{"formula": "LuTlPI", "case": "sheet, two layers, turned 180°, Tl over Lu", "xc": "HSE06", "remark": "doubtful: the run may have ended in a false, metastable or unconverged electronic or spin state", "calculated band gap [eV]": 1.94}
{"formula": "intermetallic CoRh", "sg": "#123", "case": "3 + 3 superlattice", "xc": "PBE", "formation energy [eV per atom]": 0.05}
{"formula": "intermetallic HfZrPd₂Sn₂", "sg": "#115", "case": "1 + 1 superlattice", "xc": "LDA", "calculated band gap [eV]": 0.47}
{"formula": "Al₂GaInAs₃Sb", "sg": "#1", "case": "1 + 1 superlattice", "xc": "PBE", "remark": "doubtful: it includes the strain energy of another functional's geometry", "formation energy [eV per atom]": -0.31}
{"formula": "In2AlGaP2As2", "sg": "Pm", "case": "1 + 1 superlattice", "xc": "LDA", "electron effective mass [electron masses]": 0.06}
{"formula": "Sn₂Zr₂S₄SeTe₃", "sg": "#6", "case": "2 + 2 superlattice", "xc": "SevenNet-0 (machine-learned potential)", "volume [Å³ per atom]": 28.1}
{"formula": "GaAlPAs", "sg": "#160", "case": "1 + 1 superlattice", "xc": "PBEsol", "formation energy [eV per atom]": -0.41}
{"formula": "Al₃PAs₂", "sg": "#119", "xc": "r2SCAN+D3(BJ)", "calculated band gap [eV]": 1.83}